Computed values

The solute Ru on the (110) surface of W [Im-3m] (unreconstructed, with the step along [1-11], on the vicinal (5 4 -1) surface with terraces 11.6 Å wide, one Ru per 8.2 Å of step, with Ru in place of a top-layer W atom in the terrace's middle) was studied in DFT (PBEsol), where its μ(Ru) equals 0.0 μB.
Ru migration by the interstitial mechanism in TaB2 [P6/mmm] was studied in DFT (r2SCAN), where its local magnetic moment on Ru in the most stable configuration equals 0 μB, its defect-induced volume change upon relaxation, lowest-energy state equals 24.6 Å^3 and its shortest Ru-B distance in the lowest-energy state equals 1.98 Å.